First-principles data

Compound & System & Theory & Remark & Resistance-area product [fΩ m²] & Average electron reflection coefficient [%] & Area-normalized Landauer conductance [×10¹⁵ S/m²] \\
\hline
Mo/N/Mo sandwich with bcc (110) leads and an N coverage of 3.6 atoms/nm² & lower layer first, close-packed rows parallel & PBEsol + Landauer transport & the same calculation in r2SCAN missed its lab check on sharp joins of pure metals; an idealized interface & 0.430 & 33.9 & 0.7887 \\
the bcc W(110) / 4 atomic planes of hcp Ti(0001) / bcc W(110) junction & listed from the bottom up, matched at 15:14:15 surface cells, strained by up to 1.3%, close-packed rows parallel & PBEsol with spin–orbit coupling + Landauer transport & the same calculation in r2SCAN missed its lab check on sharp joins of pure metals; an idealized interface & 3.65 & 73.1 & 0.2006 \\
the CsCl-type NiAl(110) / 6.9 H atoms per nm² / CsCl-type NiAl(110) junction & listed from the bottom up, close-packed rows parallel & PBEsol + Landauer transport & the same calculation in r2SCAN missed its lab check on sharp joins of pure metals; an idealized interface; a lower structure may exist & 0.380 & 28.2 & 0.7408 \\
(10-15)[1-210] symmetrical tilt boundary in hexagonal close-packed zirconium & - & PBEsol + Landauer transport & the same calculation in r2SCAN missed its lab check & 2.27 & 58.8 & 0.2596 \\